Compound  Symmetry  Case  Method  Electron work function [eV]
tetragonal Ti3MoCu2  P4/mmm  (110) surface, 4.4 Å thick  r2SCAN meta-GGA  4.4
hexagonal Ti4C2GeSn  P-6m2  (11-20) surface, 7.8 Å thick  r2SCAN meta-GGA  3.6